First-principles data

r²SCAN run on SrAu3In3 (Pmmn), crystal structure from r²SCAN, cell edges a, b, c in order of increasing length finished: resistivity–mean free path product for transport along a, constant-λ approximation = 14.3 ×10⁻¹⁶ Ω m², ρλ along the b axis at constant λ = 18.1 ×10⁻¹⁶ Ω m², (ρ₀λ)_c, constant mean free path = 24.3 ×10⁻¹⁶ Ω m², ρ·λ (constant-MFP model, with ρ taken as 3/Tr σ) = 18.0 ×10⁻¹⁶ Ω m²
one-shot HSE06 on r²SCAN+rVV10 orbitals and geometries run on freestanding polar orthorhombic (Pmn2_1) HfO2 (011) slab with 5 cation layers, indexed on a 3.4 × 5.1 × 3.8 Å cell, with 4 H2O taken up on each face per 43 Å² cell, faces named by its polarization as cut (remark: not checked against measurements; the film left that phase as it relaxed, and what it became depends on the search) finished: slab energy in excess of the bulk crystal and free H2O at 0 K, divided by the total area of both surfaces = -0.652 J/m^2, E_rel w.r.t. monoclinic P21/c bulk and H2O(g) at 0 K = -40.7 meV per cation
PBEsol in Quantum ESPRESSO on r²SCAN+rVV10 geometries run on a shorted capacitor of wurtzite Al0.67Sc0.33N (0001) between Ti-ended TiC(111) electrodes, 8 cation planes thick, ordered alloy with zigzag chains of the rarer cation, rock-salt TiC strained to fit the film, abrupt single-domain model (remark: not checked against measurements; the electrode is strained by up to 7.1%; a band edge is near the Fermi level in r2SCAN+rVV10, so carriers may spill into the film) finished: E⊥ in the film (normal to the film plane, negative if opposing P) = -2.1 MV/cm
rev-vdW-DF2//r²SCAN+rVV10 run on amorphous Ta2O5 with 4.7 OH per nm², reaction C4H12NSi* + H2 → C4H13NSi + H* at a full inhibitor layer of bis(dimethylamino)dimethylsilane (bound by SiMe2(NMe2)2 + H* → SiC4H12N* + C2H7N; 3.1 per nm²), 1.27 nm² cell (remark: r2SCAN+rVV10 missed its lab check on layers' densities and losses; one patch of a glass that a learned potential made; the slab has a lower form) finished: ΔE, separated reactants → separated products = 1.33 eV